First-principles data

r2SCAN+rVV10 predicts that the reaction In (adatom) + Si (top layer) → In (top layer) + Si (adatom) (an adatom's exchange into the top layer) on clean Si(001)-2x1 with its in-plane lattice constant changed by +1.5% (A = 2.44 nm² per surface cell) (remark: not checked against measurements; its electronic state is in doubt) has a reaction energy of 0.43 eV.
optB88-vdW//rev-vdW-DF2 predicts that transfer of the cyclo-CCH$_{2}$CH$_{2}$CHCHCH$_{2}$CH$_{2}$CH ligand from the Ir adatom of Ir(cyclo-CCH$_{2}$CH$_{2}$CHCHCH$_{2}$CH$_{2}$CH)* to the Ir(100) surface (remark: this method puts whole depositions too far uphill) has a reaction energy (each species adsorbed separately) of 0.44 eV.
RPBE//rev-vdW-DF2 predicts that the reaction Mo((CH3)3CN)Cl2* → Mo((CH3)3CN)Cl* + Cl* on Mo(110) (remark: this method puts whole depositions too far uphill; a bond is so stretched that an adsorbate may be little more than its pieces) has a reaction energy (each species adsorbed separately) of -0.78 eV.
rev-vdW-DF2 gives CH$_{3}$CH$_{2}$I* → CH$_{3}$CHI* + H* on Ru(0001) at a MeCp precoverage of 1.9 nm⁻² (in-plane cell area 1.59 nm²) (remark: not checked against measurements; an adsorbed state may be short-lived) a reaction energy (each species adsorbed separately) of 1.34 eV.
optB88-vdW//rev-vdW-DF2 gives the decomposition of the ZnI adsorbate to Zn and I adatoms on copper (111) (remark: this method puts whole depositions too far uphill; an adsorbate has partly split) a reaction energy (each species adsorbed separately) of -0.07 eV.
HSE06-D3(BJ)//r2SCAN+rVV10 with a ωB97M-V cluster correction gives the etch step (*Si)2SiF2 + Cl2(g) → (*Si)SiClF2 + *SiCl (Cl2 breaking the Si-Si back bond; once the site has reacted with 1 F2) on Si(100)-(2×1):F with one F per dimer atom (simulation cell of 1.18 nm²) (remark: not checked against measurements; the molecule's second half may instead land elsewhere or escape) a reaction energy (from the separated reactants to the product) of -2.66 eV.
rev-vdW-DF2 on r2SCAN+rVV10 geometries gives the reaction Si-C + H2 → Si-H + H-C of one molecule with one Si-C bond in hydrogenated a-SiCN containing 21 atom % H (Si$_{46}$N$_{32}$C$_{26}$H$_{28}$ supercell) (2.09 Å bond selected for a low-energy activated complex, first shell of 2 N and 2 C for the attacked Si, 1 H and 3 Si for the leaving C, Si–C–neighbor angles 101°, 111°, 129°) (remark: the same calculation in r2SCAN+rVV10 missed its lab check on reaction energies; the glass is a bond-switching model; this glass's gap and easiest reactions may be those of defects) a reaction energy (from the free gas and the empty glass, negative if favourable) of -0.20 eV.
HSE06-D3(BJ)//r2SCAN+rVV10 gives the reaction Ga(C2H5)2* → GaC2H5* + H* + C2H4(g) (β-hydride elimination; the group's β H atom goes to a surface Ge atom that is three or more bonds from its site) at the two atoms of one dimer (Ge-Ga(C2H5)2 and Ge-H) on Si(001)-2×1 topped by a layer of Ge and otherwise clean (in-plane supercell area of 2.36 nm²) (remark: not checked against measurements; the surface rearranged as it relaxed) a reaction energy (to the separated products) of 0.73 eV, a reaction energy (to the adsorbed products, before desorption) of 0.26 eV and a desorption energy of the gaseous product of 0.47 eV.
RPBE//r2SCAN+rVV10 gives the etch step *OH + *OH → *O + H2O(g) (H2O forming from OH and a neighbouring OH; once the site has reacted with 2 HF) on pristine (010) facet of β-phase Ga$_{2}$O$_{3}$ (simulation cell of 1.37 nm²) (remark: not checked against measurements; the initial surface may have a lower form; the product is barely a minimum; the surface is metastable, as it has a lower form) a reaction energy (to the adsorbed products, before desorption) of 1.57 eV.
rev-vdW-DF2 gives the dissociation of adsorbed Si$_{3}$H$_{8}$ into adsorbed SiH$_{3}$SiHSiH$_{3}$ and adsorbed H on the Si-terminated (011) surface of MnP-type RhSi (b < a < c setting) precovered with 8.8 Cl per nm² (in-plane cell area 1.58 nm²) (remark: not checked against measurements; an adsorbed state may be short-lived) a reaction energy (each species adsorbed separately) of -1.44 eV.
optB88-vdW//rev-vdW-DF2 predicts that the reaction HCOOH* → COOH* + H* on Rh(111) precovered with 1.3 (Cp) per nm² (1.57 nm² cell) (remark: not checked against measurements) has a reaction energy (each species adsorbed separately) of -0.64 eV.
r2SCAN+rVV10//rev-vdW-DF2 gives the bond scission step AlH(CH$_{3}$)$_{2}$* → Al(CH$_{3}$)$_{2}$* + H* on the Al/Rh-terminated (110) facet of RhAl at an initial coverage of 5.9 Cl* per nm² (in-plane cell area 1.01 nm²) (remark: this method puts whole depositions too far uphill; a bond is so stretched that an adsorbate may be little more than its pieces; the layer rearranges into a higher form than its reference, and a lower one may exist; it may split as it lands) a reaction energy (each species adsorbed separately) of -0.18 eV.
r2SCAN+rVV10//rev-vdW-DF2 predicts that the reaction Al(iPr-amd)I* → Al(iPr-amd)* + I* on Al-terminated Ni2Al3(10-11) (iPr-amd: N,N'-diisopropylacetamidinate) (remark: this method puts whole depositions too far uphill) has a reaction energy (each species adsorbed separately) of 0.07 eV.
r2SCAN+rVV10//rev-vdW-DF2 predicts that the reaction Al(C2H5)3I* → Al(C2H5)2I* + C2H5* on Al/Cu-terminated θ-CuAl2(101) (remark: this method puts whole depositions too far uphill; a bond is so stretched that an adsorbate may be little more than its pieces) has a reaction energy (each species adsorbed separately) of -1.05 eV.
optB88-vdW//rev-vdW-DF2 gives the reaction Al(N(CH3)2)2(EtCp)* → Al(N(CH3)2)2* + (EtCp)* on Al-terminated NiAl(100) (remark: this method puts whole depositions too far uphill; an adsorbate's ring lies on the surface, and has nearly left its metal) a reaction energy (each species adsorbed separately) of -0.47 eV.
rev-vdW-DF2 predicts that the elementary step SiH$_{3}$Cl* → SiH$_{2}$Cl* + H* at the Si/Ti-terminated (0001) surface of Ti$_{5}$Si$_{3}$ (remark: not checked against measurements; the program warned about an electronic state) has a reaction energy (each species adsorbed separately) of -1.08 eV.
r2SCAN+rVV10//rev-vdW-DF2 gives the reaction cyclo[CH(CH$_{3}$)CH$_{2}$N(CH$_{3}$)$_{2}$SiHO]* → SiHN(CH$_{2}$CH(CH$_{3}$)(O))(CH$_{3}$)$_{2}$* on Ni(111) (remark: not checked against measurements) a reaction energy (each species adsorbed separately) of 0.63 eV.
r2SCAN+rVV10//rev-vdW-DF2 predicts that CH$_{3}$NC(CH$_{3}$)(O)NCH$_{3}$* decomposition to Me-amd* and O* over Co(0001) (Me-amd: N,N'-dimethylacetamidinate) (remark: not checked against measurements) has a reaction energy (each species adsorbed separately) of -1.43 eV.
rev-vdW-DF2//r2SCAN+rVV10 gives the reaction H2 → H* + H* (dissociative adsorption) on bare (0001) face of low quartz (SiO$_{2}$) terminated by siloxane groups (in-plane supercell area of 1.44 nm²) (remark: not checked against measurements; another bond may react more easily; may be largely strain) a reaction energy (from the separated reactants to the product) of 2.39 eV.
r2SCAN on r2SCAN+rVV10 geometries gives the reaction Si-O + H2S → Si-SH + H-O of one molecule with one Si-O bond in HfSiO$_{4}$ glass (typical-bond average, N = 3) (remark: the same calculation in r2SCAN+rVV10 missed its lab check on reaction energies; a learned potential made the glass; the search is unsure in glasses with a metal) a reaction energy (from the free gas and the empty glass, negative if favourable) of 1.74 eV.
rev-vdW-DF2 predicts that the reaction Hf(NH)Br3* → HfNBr3* + H* on Hf/N-terminated HfN(100) (remark: this method puts whole depositions too far uphill) has a reaction energy (each species adsorbed separately) of 0.39 eV.
RPBE//rev-vdW-DF2 gives the reaction CH4* → CH3* + H* on Si-terminated PtSi(011) (axes b < a < c) precovered with 3.8 CH3 per nm² (in-plane cell area 1.58 nm²) (remark: not checked against measurements) a reaction energy (each species adsorbed separately) of -0.80 eV.
r2SCAN+rVV10//rev-vdW-DF2 predicts that the reaction AlBr* → Al* + Br* on Al-terminated D023-ZrAl3(110) (remark: this method puts whole depositions too far uphill) has a reaction energy (each species adsorbed separately) of -0.34 eV.
rev-vdW-DF2//r2SCAN+rVV10 gives the reaction O-H* + NbF5 → O-NbF4* + HF (first ligand exchange) on hydroxylated α-Al$_{2}$O$_{3}$(0001) (15.3 bridging OH nm⁻²) (in-plane supercell area of 1.37 nm²) (remark: not checked against measurements) a reaction energy (from the separated reactants to the separated products) of -1.25 eV, a reaction energy (from the separated reactants to the adsorbed products, before desorption) of -1.95 eV and a desorption energy of the gaseous product of 0.70 eV.